1. amorphous In2O3, O atom (bonded to 4 In; 2.59 Å from the defect) at interstitial H (charge -1; as a hydroxyl; nearest metals In at 2.5 Å, In at 2.6 Å, In at 2.7 Å, In at 2.9 Å and In at 3.0 Å): HSE06 on r2SCAN geometries (remark: such values missed their lab check; a learned potential made the glass; it may ionize in a larger cell; metals trap two of the electrons, and in HSE06 such forms are almost never as stable as charge +1; the sign means little, as η is near 1) quadrupole coupling C_Q of ¹⁷O 1.11 MHz
2. amorphous In-Ga-Zn oxide (In:Ga:Zn = 1:3:2), O atom (bonded to 1 In, 2 Ga and 1 Zn; to 1 In, 1 Ga and 1 Zn without the defect; 2.48 Å from the defect) at an O vacancy holding one H (charge -1; as H on metal; the missing O was bonded to 2 Ga and 1 Zn; nearest metals Ga at 1.5 Å, Ga at 1.6 Å, Zn at 2.0 Å, Ga at 3.5 Å and Zn at 3.5 Å): HSE06 on r2SCAN geometries (remark: such values missed their lab check; a learned potential made the glass; metals trap two of the electrons, and in HSE06 such forms are almost never as stable as charge +1) quadrupole coupling C_Q of ¹⁷O 2.29 MHz
3. amorphous In-Zn-O with In:Zn = 1:5, O atom (bonded to 1 In and 3 Zn; 3.88 Å from the defect) (the lower in coupling of 2 such) at interstitial H (charge +1; as a hydroxyl; nearest metals Zn at 2.3 Å, Zn at 2.4 Å, Zn at 2.8 Å, Zn at 2.8 Å and Zn at 2.8 Å): DFT (r2SCAN) (remark: such values missed their lab check; a learned potential made the glass) quadrupole coupling C_Q of ¹⁷O -3.28 MHz, field-gradient asymmetry η 0.76
4. amorphous In-Ga-O with In:Ga = 1:2, O atom (bonded to 1 In and 2 Ga at 1.85 to 2.10 Å) (the higher in coupling of 2 such), pristine, quenched model 7: r2SCAN with semicore states (remark: such values missed their lab check; a learned potential made the glass) quadrupole coupling C_Q of ¹⁷O 5.20 MHz
5. amorphous oxide with a metal composition of In:Ga:Zn = 1:1:2, O atom (bonded to 1 In and 3 Zn; 2.66 Å from the defect) at interstitial H (charge +1; as a hydroxyl; nearest metals Ga at 2.5 Å, In at 2.7 Å, Zn at 2.7 Å, Zn at 2.7 Å and Zn at 2.9 Å): HSE06 on r2SCAN geometries (remark: such values missed their lab check; a learned potential made the glass) quadrupole coupling C_Q of ¹⁷O -2.80 MHz
6. amorphous oxide with a metal composition of In:Ga:Zn = 3:1:1, O atom (bonded to 4 In; to 3 In without the defect; 3.97 Å from the defect) at interstitial H (charge +1; as a hydroxyl; nearest metals Zn at 2.3 Å, In at 2.6 Å, In at 2.6 Å, In at 2.6 Å and In at 3.0 Å): HSE06 on r2SCAN geometries (remark: such values missed their lab check; a learned potential made the glass; the structure isn't a minimum in HSE06; includes a lasting rearrangement of the glass) quadrupole coupling C_Q of ¹⁷O 2.69 MHz
7. amorphous Ga-Zn-O with Ga:Zn = 5:1, O atom (bonded to 3 Ga; 2.72 Å from the defect) at interstitial H (charge +1; as a hydroxyl; nearest metals Ga at 2.4 Å, Ga at 2.5 Å, Ga at 2.9 Å, Ga at 3.1 Å and Zn at 3.3 Å): HSE06 on r2SCAN geometries (remark: such values missed their lab check; a learned potential made the glass) quadrupole coupling C_Q of ¹⁷O 5.96 MHz
8. amorphous oxide with a metal composition of In:Ga:Zn = 1:2:1, O atom (bonded to 2 Ga and 1 Zn; 3.44 Å from the defect) at an O vacancy holding one H (charge -1; as H on metal; the missing O was bonded to 2 In and 1 Ga; nearest metals Zn at 1.6 Å, Ga at 1.7 Å, In at 2.3 Å, In at 2.5 Å and In at 3.7 Å): DFT (r2SCAN) (remark: such values missed their lab check; a learned potential made the glass; metals trap two of the electrons, and in HSE06 such forms are almost never as stable as charge +1) quadrupole coupling C_Q of ¹⁷O 4.45 MHz, field-gradient asymmetry η 0.65
9. amorphous In-Ga-O with In:Ga = 3:1, O atom (bonded to 2 In and 1 Ga; 3.53 Å from the defect) at an O vacancy (charge +2; the missing O was bonded to 4 In; nearest metals In at 2.2 Å, In at 2.4 Å, In at 2.7 Å, In at 2.7 Å and In at 3.3 Å): LAK on r2SCAN geometries (remark: such values missed their lab check; a learned potential made the glass; includes a lasting rearrangement of the glass) quadrupole coupling C_Q of ¹⁷O 5.41 MHz
10. amorphous In-Zn-O with In:Zn = 2:1, O atom (bonded to 1 In and 2 Zn; 3.46 Å from the defect) at an O vacancy holding one H (charge +1; as H on metal; the missing O was bonded to 3 In and 1 Zn; nearest metals In at 2.0 Å, Zn at 2.2 Å, In at 2.2 Å, In at 2.7 Å and Zn at 3.3 Å): LAK on r2SCAN geometries (remark: such values missed their lab check; a learned potential made the glass) quadrupole coupling C_Q of ¹⁷O 2.13 MHz
11. amorphous Ga-Zn oxide (Ga:Zn = 1:1), O atom (bonded to 1 Ga and 2 Zn; 2.61 Å from the defect) at an O vacancy with one H 2.8 Å away (charge -1; as H on metal; the missing O was bonded to 2 Ga and 1 Zn; the metals nearest to the vacant site are Ga at 1.5 Å, Zn at 1.9 Å, Ga at 2.1 Å, Zn at 3.3 Å and Ga at 3.4 Å): LAK on r2SCAN geometries (remark: such values missed their lab check; a learned potential made the glass; metals trap two of the electrons) quadrupole coupling C_Q of ¹⁷O 4.34 MHz
12. amorphous oxide with a metal composition of In:Ga:Zn = 2:3:1, O atom (bonded to 3 Ga; 2.73 Å from the defect) at an O vacancy (charge 0; the missing O was bonded to 2 Ga and 1 Zn; nearest metals Ga at 1.6 Å, Ga at 1.7 Å, Zn at 2.7 Å, Ga at 3.4 Å and Zn at 3.5 Å): DFT (r2SCAN) (remark: such values missed their lab check; a learned potential made the glass) quadrupole coupling C_Q of ¹⁷O 5.46 MHz, field-gradient asymmetry η 0.44
13. amorphous In-Ga-O with In:Ga = 1:5, O atom (bonded to 3 Ga; to 2 Ga without the defect; 3.55 Å from the defect) at an O vacancy (charge +2; the missing O was bonded to 3 Ga; nearest metals Ga at 1.4 Å, Ga at 2.2 Å, Ga at 2.4 Å, Ga at 3.4 Å and Ga at 3.5 Å): HSE06 on r2SCAN geometries (remark: such values missed their lab check; a learned potential made the glass; the structure isn't a minimum in HSE06; includes a lasting rearrangement of the glass) quadrupole coupling C_Q of ¹⁷O 5.06 MHz
14. amorphous In-Ga-Zn oxide (In:Ga:Zn = 1:1:4), O atom (bonded to 2 Ga and 1 Zn; 3.22 Å from the defect) at an O vacancy (charge +2; the missing O was bonded to 1 Ga and 2 Zn; nearest metals Zn at 2.1 Å, Zn at 2.3 Å, Ga at 2.9 Å, Zn at 3.1 Å and Zn at 3.2 Å): DFT (r2SCAN) (remark: such values missed their lab check; a learned potential made the glass) quadrupole coupling C_Q of ¹⁷O 4.03 MHz, field-gradient asymmetry η 0.66
15. amorphous Ga-Zn oxide (Ga:Zn = 1:5), O atom (bonded to 1 Ga and 3 Zn at 1.87 to 2.09 Å), defect-free, quenched sample 6: LAK on r2SCAN geometries (remark: such values missed their lab check; a learned potential made the glass; the sign means little, as η is near 1) quadrupole coupling C_Q of ¹⁷O -2.98 MHz
16. amorphous In-Ga-O with In:Ga = 1:1, O atom (bonded to 3 In and 1 Ga at 1.88 to 2.56 Å), pristine, quenched model 7: r2SCAN with semicore states (remark: such values missed their lab check; a learned potential made the glass) quadrupole coupling C_Q of ¹⁷O 3.71 MHz
17. amorphous Ga2O3, O atom (bonded to 3 Ga; 3.80 Å from the defect) at an O vacancy holding one H (charge -1; as H on metal; the missing O was bonded to 3 Ga; nearest metals Ga at 1.5 Å, Ga at 1.7 Å, Ga at 2.0 Å, Ga at 3.1 Å and Ga at 3.3 Å): HSE06 on r2SCAN geometries (remark: such values missed their lab check; a learned potential made the glass; metals trap two of the electrons) quadrupole coupling C_Q of ¹⁷O 5.58 MHz
18. amorphous In-Ga-Zn oxide (In:Ga:Zn = 1:4:1), O atom (bonded to 2 Ga and 1 Zn; 2.62 Å from the defect) at an O vacancy holding two H (charge +2; as one H on metal and a hydroxyl; the missing O was bonded to 3 Ga; nearest metals Ga at 1.5 Å, Zn at 2.9 Å, Ga at 3.0 Å, Ga at 3.0 Å and Ga at 3.0 Å): LAK on r2SCAN geometries (remark: such values missed their lab check; a learned potential made the glass; includes a lasting rearrangement of the glass) quadrupole coupling C_Q of ¹⁷O 4.64 MHz
19. amorphous In-Zn-O with In:Zn = 5:1, O atom (bonded to 3 In and 1 Zn at 2.02 to 2.29 Å), pristine, quenched model 4: r2SCAN with semicore states (remark: such values missed their lab check; a learned potential made the glass) quadrupole coupling C_Q of ¹⁷O 0.90 MHz
20. amorphous oxide with a metal composition of In:Ga:Zn = 10:1:1, O atom (bonded to 3 In and 1 Zn; 2.77 Å from the defect) at an O vacancy with one H 3.1 Å away (charge -1; as H on metal; the missing O was bonded to 4 In; the metals nearest to the vacant site are In at 1.7 Å, In at 1.9 Å, In at 2.2 Å, In at 3.1 Å and In at 3.7 Å): HSE06 on r2SCAN geometries (remark: such values missed their lab check; a learned potential made the glass; it may ionize in a larger cell; metals trap two of the electrons, and in HSE06 such forms are almost never as stable as charge +1) quadrupole coupling C_Q of ¹⁷O -2.59 MHz
21. amorphous In-Zn-O with In:Zn = 1:2, O atom (bonded to 4 Zn at 1.92 to 2.20 Å), pristine, quenched model 3: r2SCAN with semicore states (remark: such values missed their lab check; a learned potential made the glass) quadrupole coupling C_Q of ¹⁷O 2.16 MHz
22. amorphous oxide with a metal composition of In:Ga:Zn = 3:1:2, O atom (bonded to 2 In and 1 Ga; 2.56 Å from the defect) at an O vacancy (charge +2; the missing O was bonded to 4 In; nearest metals In at 2.3 Å, In at 2.4 Å, In at 2.5 Å, In at 2.6 Å and Ga at 3.5 Å): LAK on r2SCAN geometries (remark: such values missed their lab check; a learned potential made the glass) quadrupole coupling C_Q of ¹⁷O 5.33 MHz
23. amorphous Ga-Zn oxide (Ga:Zn = 2:1), O atom (bonded to 3 Ga at 1.86 to 1.90 Å), defect-free, quenched sample 7: LAK on r2SCAN geometries (remark: such values missed their lab check; a learned potential made the glass) quadrupole coupling C_Q of ¹⁷O 5.32 MHz
24. amorphous oxide with a metal composition of In:Ga:Zn = 1:3:6, O atom (bonded to 1 Ga and 3 Zn; 3.36 Å from the defect) at an O vacancy (charge +2; the missing O was bonded to 4 Zn; nearest metals Zn at 2.4 Å, Zn at 2.8 Å, Zn at 3.0 Å, Zn at 3.1 Å and Ga at 3.6 Å): LAK on r2SCAN geometries (remark: such values missed their lab check; a learned potential made the glass; includes a lasting rearrangement of the glass) quadrupole coupling C_Q of ¹⁷O 2.84 MHz